{"compound": "YCo2Ge2", "space_group": "I4/mmm", "system": "(103) surface, no spin", "method": "r²SCAN", "vacuum work function [eV]": 4.27}